First-principles data

## Hf monomer at a close-packed step on V(110)
RPBE results
energy at the lower step edge relative to the terrace: -0.909 eV

## single tin adatom at an A-type step, with its square microfacet, on Ir(111)
RPBE results
energy at the lower step edge relative to the terrace: -0.942 eV

## individual Al adatom at the Re(0001) B-step with triangular microfacets
r2SCAN+rVV10 results
energy at the lower step edge relative to the terrace: -0.666 eV

## individual Au adatom at the Zn(0001) B-step with triangular microfacets
RPBE results
remark: the adatom is metastable, as it's lower once it enters or rearranges the surface
energy at the lower step edge relative to the terrace: -0.675 eV

## Pd monomer at a close-packed step on Ta(110)
DFT-PBEsol results
energy at the lower step edge relative to the terrace: -0.443 eV

## a single Pd adatom at an A step (with a square microfacet) of Al(111)
r2SCAN+rVV10 results
remark: the adatom is metastable, as it's lower once it enters or rearranges the surface
energy at the lower step edge relative to the terrace: -1.026 eV

## Hf monomer at a close-packed step on Nb(110)
r2SCAN+rVV10 results
remark: the slab's magnetism may be an artefact
energy at the lower step edge relative to the terrace: -1.279 eV

## single iridium adatom at an A-type step, with its square microfacet, on Ni(111)
RPBE results
energy at the lower step edge relative to the terrace: -1.255 eV